First-principles data

| crystal | case | functional | remark | result |
|---|---|---|---|---|
| hydroxylated m-ZrO$_2$($\bar{1}$11) surface (4.5 bridging OH/nm²) | reaction O-H* + Zr(NMe2)4 → O-Zr(NMe2)3* + HNMe2 (Zr(NMe2)4 = tetrakis(dimethylamido)zirconium) at a full inhibitor layer of aniline (bound by aniline + OH* → C6H6N* + H2O; 2.3 per nm²), less one molecule per cell,, A = 1.33 nm², P = 10 Pa | transition-state theory on HSE06-D3(BJ)//r2SCAN+rVV10 | not checked against measurements; other bonds change too; with estimated vibrations | log10 of the net rate per site in s⁻¹, ignoring competing reactions (150 °C) 4.2; log10 of the net rate per site in s⁻¹, ignoring competing reactions (250 °C) 4.1; log10 of the net rate per site in s⁻¹, ignoring competing reactions (350 °C) 4.1 |
| hydroxylated rutile SnO$_2$(110) (4.7 terminal and 4.7 bridging OH per nm²) | reaction O-[C3H9Si]* + Hf(NMe2)4 → O-Hf(NMe2)3* + [C3H9Si]NMe2 (Hf(NMe2)4 = tetrakis(dimethylamido)hafnium) at a full inhibitor layer of (dimethylamino)trimethylsilane (bound by SiMe3(NMe2) + H* → SiC3H9* + C2H7N; 2.3 per nm²), slab cell with a surface area of 1.29 nm² | rev-vdW-DF2//r2SCAN+rVV10 | not checked against measurements; a higher saddle may lie on the way; an unconfirmed saddle; may be too low, as electrons probably enter the slab's coarsely sampled conduction band; other bonds change too; sensitive to the slab's thickness; the true top may be higher | transition-state energy (relative to the separated reactants) 1.23 eV; activation barrier (from the adsorbed state) 1.80 eV |
| bare amorphous HfO2 | (cyclopentadienyl)tris(dimethylamido)hafnium adsorbed, 1.19 nm² cell | optB88-vdW//r2SCAN+rVV10 | not checked against measurements; crowded by its periodic images; one patch of a glass that a learned potential made | molecular adsorption energy (negative if bound) -2.93 eV |
| 0.50 ML O/Mo(110) in the (2×1) phase (3-fold hollow sites) | reaction MoF6 → MoF5* + F*, slab cell with a surface area of 1.12 nm² | rev-vdW-DF2//r2SCAN+rVV10 | not checked against measurements | reaction energy (from the separated reactants to the adsorbed products) -1.83 eV |